Compound & Symmetry & Functional & Result \\
\hline
La₃Sb₂Se & #71 & r2SCAN+rVV10 & energy of formation -1.78 eV/atom \\
RbHgTlTe & #216 & r2SCAN+rVV10 & energy of formation -0.55 eV/atom \\
C₁₀H₆CdN₁₂ & #141 & r2SCAN+rVV10 & theoretical band gap 3.53 eV \\
CaLaZnSn & #216 & r²SCAN & mean Bader basin volume (Ca) 15.3 Å³; mean Bader basin volume (La) 25.7 Å³; mean Bader basin volume (Zn) 29.1 Å³; mean Bader basin volume (Sn) 41.1 Å³ \\
Cs2BaCdI6 & Fm-3m & r2SCAN+rVV10 & energy above hull 86 meV/atom; cohesive energy 2.88 eV/atom; density 4.32 g/cm³; formation energy with spin-orbit coupling -1.478 eV/atom \\
V12Ga3Sn & Pmmm & r²SCAN & electrons per atom (filled shells, Sn 5s) 1.3; band centre from the Fermi level (filled shells, Sn 5s) -8.71 eV; electrons per atom (filled shells, Sn 5p) 3.2; band centre from the Fermi level (filled shells, Sn 5p) -3.51 eV \\
La₂Pd₅Cu₅ & #47 & r²SCAN & nearest neighbours (Cu–Cu) 2.55 Å; nearest neighbours (Pd–Cu) 2.61 Å; nearest neighbours (La–Pd) 2.94 Å \\
CsCmS₄ & #125 & r2SCAN+rVV10 & hole mass (in the ab plane) 0.44 m_e \\